Computed values

compound; space group; system; method; remark; result
Pd2Al3 intermetallic; No. 164; freestanding 1.03-nm-thick (0001)-oriented thin film, 10 atomic layers, both faces Al-terminated and cut 1.02 Å above the next Pd layer, 300 K, current along [11-20]; RPBE on rescaled r2SCAN geometries; not checked against measurements; "ballistic conductance per width G/W at -0.2 eV relative to the Fermi level 8.15 G₀/nm; ballistic conductance per width G/W at -0.1 eV relative to the Fermi level 6.98 G₀/nm; ballistic conductance per width G/W at +0.1 eV relative to the Fermi level 6.93 G₀/nm; ballistic conductance per width G/W at +0.2 eV relative to the Fermi level 6.96 G₀/nm"
a-SiO2, surface OH number density = 4.1 per nm²; -; etch step (*O)2SiF2 + HF(g) + NH3(g) → (*O)SiF3 + *OH + NH3(g) (HF breaking the Si-O back bond, with NH3 as the proton's relay), at a site where one Si atom starts bonded to F at 1.58, F at 1.58, O at 1.59, O at 1.61 Å, 1.45 nm² cell; HSE06-D3(BJ)//r2SCAN+rVV10; "not checked against measurements; one patch of a glass that a learned potential made; one site of one small amorphous model; the reference surface relaxed to a lower form; the surface is metastable, as it has a lower form"; "ΔE (separated reactants → separated products) -0.27 eV; ΔE_rxn (separated reactants → separated products, most favourable site found) -0.48 eV"
H/GaAs(110) with 5.9 H atoms nm⁻² adsorbed on the originally clean surface; -; removal of one surface atom as AsH3(g), 1.35 nm² cell; HSE06//r2SCAN+rVV10; "not checked against measurements; an upper bound"; energy required for removal at the least strongly held site found, any ligands being taken from the surface 2.48 eV
interstitially incorporated B in amorphous TiB2; -; relaxed from the largest voids, mean over sites; r²SCAN; "not checked against measurements; a learned potential made the glass; the glass settled further at some sites"; formation energy in the B-rich limit (bulk B reference) -0.29 eV
m-hafnia; -; lanthanum–zirconium complex (La_Hf–Zr_Hf), charge 0, spin 1/2, about C1 symmetry, nucleus: La with 7 O at 2.24 to 2.44 Å, part of the defect, 2.36 Å from the atom with the most spin; r2SCAN on HSE06 geometries; -; Voronoi spin population of the atom 0.025 electrons
the reaction Al(iPr-amd)I* → Al(iPr-amd)* + I* on Al/Cu-terminated η2-CuAl(001) (axes b < c < a); -; iPr-amd: N,N'-diisopropylacetamidinate; RPBE//rev-vdW-DF2; this method puts whole depositions too far uphill; reaction energy for separately adsorbed reactants and products 0.04 eV
gas-phase ion-pair formation e⁻ + ZrCl2(NEtMe) → ZrCl(NEtMe)⁺ (rearranged) + Cl⁻ + e⁻; -; -; CCSD(T)//ωB97X-D3(BJ); not checked against measurements; reaction threshold energy from thermochemistry at 0 K 7.72 eV
gallium zinc oxide (amorphous, 2 Ga per 1 Zn); -; "O atom (neighbours Ga at 1.81 Å (which has 4 O), Zn at 1.90 Å (4 O), Zn at 1.90 Å (4 O); 3.13 Å from the defect) at an O vacancy (charge +2; the missing O was bonded to 2 Ga and 2 Zn; nearest metals Ga at 2.1 Å, Zn at 2.2 Å, Ga at 2.4 Å, Ga at 3.5 Å and Zn at 3.5 Å), 1 eV broadening, energy scale calibrated to ZnO's measured peak"; r2SCAN with a full core hole; "not checked against measurements; a learned potential made the glass; includes a lasting rearrangement of the glass"; σ_peak of the O K-edge absorption (single peak) 1.30 Mb
amorphous In-Ga-Zn oxide (In:Ga:Zn = 1:3:2); -; "O atom (bonded to 1 In, 1 Ga and 2 Zn; 3.82 Å from the defect) at an O vacancy (charge 0; the missing O was bonded to 2 In, 1 Ga and 1 Zn; nearest metals In at 1.8 Å, Zn at 1.9 Å, In at 2.3 Å, Zn at 3.2 Å and Ga at 3.2 Å)"; r²SCAN; "not checked against measurements; a learned potential made the glass; includes a lasting rearrangement of the glass; with the core hole its sign may differ"; "initial-state chemical shift of the O 1s binding energy from its mean in the defect-free film 0.16 eV; ΔEB(O 1s, initial state) with respect to the same site in the defect-free cell 0.01 eV"
Al(CH3)2F on Al-terminated ZrAl3(110) with the ZrAl₃-type (D0₂₃) structure; -; -; detailed balance with unit sticking on RPBE//rev-vdW-DF2; "the same calculation in rev-vdW-DF2 missed its lab check on binding energies; some starts fell apart, so it may be short-lived"; "log10 of the desorption rate constant in s⁻¹ at 200 °C 10.6; log10 of the desorption rate constant in s⁻¹ at 300 °C 11.9; log10 of the desorption rate constant in s⁻¹ at 400 °C 12.8"
silicon carbide (SiC); No. 216; Ta_Si at the Si core of the Lomer edge dislocation, Burgers vector 1/2⟨110⟩, line along ⟨110⟩, glide plane (001), core structure: 5/7 ring, one defect per 12.3 Å of line; HSE06 on r2SCAN geometries; "not checked against measurements; the crystal between the cell's cores is strongly sheared"; "lowest-formation-energy charge state in the dislocation core, EF at midgap 1 e; most stable charge state in the bulk with the Fermi level at mid-gap 1 e"
AlF3; -; recoiling F atom, α-AlF3 structure, bonded to 2 Al, 176-atom cell at 0 K, kicked about 3° off [10-10], 49° from pointing at a bonded neighbour, on a line that passes 0.3 Å from the F atom 5.0 Å ahead, one trajectory after a recoil of 29.7 eV; PBEsol on r2SCAN geometries; not checked against measurements; trajectory maximum of E_pot − E_pot(perfect crystal) 21.26 eV
CH3OH(ads) → CH2OH(ads) + H(ads) on Me-amd-precovered (2.5 nm⁻²) Ir(111); -; 1.61 nm² cell, Me-amd: N,N'-dimethylacetamidinate; RPBE//rev-vdW-DF2; not checked against measurements; reaction energy for separately adsorbed reactants and products 0.50 eV
aluminum nitride (AlN); -; yttrium–nitrogen complex (Y_Al–N_i), charge 0, spin 1/2, about Cs symmetry, nucleus: Al with 4 N at 1.85 to 1.90 Å, 4.41 Å from the atom with the most spin, mean of 2 alike; PBEsol on HSE06 geometries; the isotropic part lacks core polarization; "isotropic component of the aluminum-27 hyperfine interaction 4.85 MHz; b(²⁷Al) = (A∥ − A_iso)/2 0.73 MHz"
titanium replacing nickel at a Σ5 (210)[001] symmetrical tilt boundary in CsCl-structured NiAl; -; 1.36 solute atoms per nm²; r²SCAN; not checked against measurements; lowest segregation energy relative to the same kind of site in bulk NiAl (negative if bound) -1.09 eV
indium zinc oxide (amorphous, 1 In per 2 Zn); -; "O atom (bonded to 2 In and 1 Zn; 3.92 Å from the defect) at an O vacancy holding two H (charge +2; as one H on metal and a hydroxyl; the missing O was bonded to 1 In and 3 Zn; nearest metals Zn at 1.7 Å, In at 1.9 Å, Zn at 2.2 Å, Zn at 2.7 Å and In at 3.3 Å)"; r²SCAN; "such values missed their lab check; a learned potential made the glass"; "oxygen-17 quadrupolar coupling C_Q 4.30 MHz; ηQ 0.09"